Simulation summary

Task: estimate the hybrid DFT (HSE06) result for a Si substitutional on Hf next to a La substitutional on Hf in o-HfO<sub>2</sub> (Pca2<sub>1</sub>) (charge 0, spin 1/2, about C1 symmetry, nucleus: Si with 4 O at 1.66 to 1.70 Å, part of the defect, 3.01 Å from the atom with the most spin) (remark: a lower, rearranged state exists; the electron may be partly the host's own; the isotropic part lacks core polarization).
Answer: ²⁹Si HFC A<sub>xx</sub> (principal value of smallest magnitude) 11.3 MHz, middle principal silicon-29 HFC value by magnitude 12.2 MHz and largest-magnitude principal component of A(²⁹Si) 12.8 MHz

Task: estimate the r²SCAN molecular dynamics result for the recoil ejection of MoH from the surface of initially bare Mo(110), then modified (added H: 3.6 per nm²) (kick along the outward normal to the group MoH as a whole with ligands that it shared with its neighbours, which has 10 Mo-Mo and 2 H-Mo bonds to the surface and whose Mo lies 1.07 Å below the highest atom, 0.84 nm² cell at 0 K, one trajectory after a recoil of 8.011 eV, the departing fragment being the kicked atoms with any ligands that hung on them, less any that have broken away).
Answer: upward displacement of the departing fragment at t = 143.49 fs 3.51 Å, upward displacement of the departing fragment at t = 189.5 fs 4.01 Å and upward displacement of the departing fragment at t = 242.23 fs 4.50 Å

Q: What does harmonic transition-state theory on RPBE//rev-vdW-DF2 give for Rh(acac)2* → Rh(CH<sub>3</sub>C(O)CHC(CH<sub>2</sub>)O)(acac)* + H* on Rh(100) (acac: acetylacetonate)?
A: The log10(k<sub>f</sub>/s⁻¹) at 200 °C is 11.0, the log10(k<sub>f</sub>/s⁻¹) at 300 °C is 11.3, the log10(k<sub>f</sub>/s⁻¹) at 400 °C is 11.5 and the log10 of the reverse reaction rate per site in s⁻¹ at unit coverages and 300 °C is 7.0.

Task: estimate the DFT (r2SCAN) result for a Sr substitutional on Li in LiNbO3-type TaLiO<sub>3</sub>.
Answer: Bader charge on Sr for defect charge state q = +1 1.57 e

Task: estimate the r²SCAN ΔSCF on r²SCAN+rVV10 geometries result for a Si atom (in C4H13N2OSi; bonded to O and 2 N, and to O of the surface) of the adsorbed product of the step O-SiH(NMe2)2* + H2O2 → O-Si(NMe2)2(OH)* + H2O (earlier: SiH(NMe2)3 binds at O-H and loses NMe2 as HNMe2) on α-cristobalite SiO<sub>2</sub>(101) slab with single (Q3) silanols at a coverage of 4.9 nm⁻² (areal coverage of 0.61 per square nanometer) (remark: its lab check passed, but had no case like this; the product may have lower forms).
Answer: Si 2p3/2 BE (vs. E<sub>vac</sub> of the adsorbate-free surface, one-point calibration to experiment) 107.78 eV, XPS chemical shift of Si 2p3/2 from the substrate component -0.87 eV, ΔBE_initial(Si 2p3/2) vs. substrate peak -0.71 eV and final-state (screening) contribution to the Si 2p3/2 binding energy shift from the substrate line -0.16 eV

Task: estimate the DFT (PBEsol) result for Be-doped antipolar orthorhombic Pbca HfO<sub>2</sub> with 3.12% Be on the cation sites and 1.56% charge-compensating O vacancies on the O sites (epitaxial constraint: polar phase (001), biaxial strain +2%, orientation of lowest energy for this phase, 1 SQS, Hf<sub>31</sub>BeO<sub>63</sub>) (remark: not checked against measurements).
Answer: smallest pseudocubic lattice constant 4.917 Å, intermediate edge length of the pseudocubic cell 5.133 Å and length of the longest pseudocubic cell edge 5.334 Å

Task: estimate the hybrid DFT (HSE06) result for substitutional F on the O site in amorphous In-Zn-O (In:Zn = 1:3) (O site, originally CN = 4 with r(Zn–O) = 1.99, 2.02 Å and r(In–O) = 2.13, 2.30 Å) (remark: a learned potential made the glass; not checked against measurements; one site in one model; includes a lasting rearrangement of the glass).
Answer: Fermi level, counted upwards from the conduction band minimum, at which the ion takes two electrons and parts into a neutral O vacancy and a distant ion (charge +1) 0.92 eV

Q: What does DFT (r2SCAN) give for an In atom (bonded to 6 O; 3.49 Å from the defect) at an O vacancy holding one H (charge +1; as H on metal; the missing O was bonded to 1 In and 2 Ga; nearest metals Ga at 1.8 Å, Ga at 2.0 Å, In at 2.6 Å, In at 3.3 Å and In at 3.3 Å) in amorphous ternary oxide containing indium and gallium in a mole ratio of 2 to 1 (remark: such values missed their lab check, which had only other elements; a learned potential made the glass)?
A: The ¹¹⁵In C_Q is 256 MHz and the EFG tensor asymmetry is 0.64.

Task: estimate the HSE06 on r²SCAN geometries result for an In atom (bonded to 6 O; 3.34 Å from the defect) at two interstitial H from a split H2 (charge 0; as one H on metal and a hydroxyl; the metals nearest to either H are Zn at 1.7 Å, Zn at 1.8 Å, In at 2.7 Å, Zn at 2.7 Å and Zn at 2.7 Å) in amorphous In-Ga-Zn oxide (In:Ga:Zn = 5:1:6) (remark: such values missed their lab check, which had only other elements; a learned potential made the glass).
Answer: ¹¹⁵In C_Q 162 MHz

Q: What does DFT (r2SCAN) give for an O atom (bonded to 2 In and 2 Zn; 2.58 Å from the defect) at an O vacancy with one H 3.3 Å away (charge -1; as H on metal; the missing O was bonded to 3 In and 1 Zn; the metals nearest to the vacant site are In at 1.7 Å, In at 2.1 Å, In at 2.5 Å, In at 2.7 Å and Zn at 3.7 Å) in amorphous oxide with a metal composition of In:Ga:Zn = 3:1:2 (remark: not checked against measurements; a learned potential made the glass; it may ionize in a larger cell; metals trap two of the electrons, and in HSE06 such forms are almost never as stable as charge +1; without the cell's charged background, about 0.2 eV higher per unit of positive charge; with the core hole its sign may differ)?
A: The initial-state O 1s binding energy relative to the average for oxygen in the defect-free film is 0.07 eV and the ΔE<sub>B</sub>(O 1s, initial state) with respect to the same site in the defect-free cell is 0.04 eV.

Task: estimate the DFT (PBEsol) result for randomly placed Zn atoms on Ir sites in Ir (Fm-3m) (12.0 per 100 lattice sites).
Answer: shortest Zn–Zn distance 2.66 Å, closest Zn···Ir contact 2.66 Å and shortest Ir–Ir distance 2.64 Å

Task: estimate the HSE06-D3(BJ) on r²SCAN+rVV10 geometries result for an antiparallel bilayer of GaSe-type AlSe on SnS2 sliding from AbC AccA to AbC BaaB stacking (sites lettered from the bottom, anions in capitals, strained to a common lattice) (remark: not checked against measurements).
Answer: change in the electrostatic potential step (top vacuum minus bottom vacuum) -31.5 mV and switchable 2D polarization (half the absolute change in out-of-plane dipole moment per unit area) 0.140 pC/m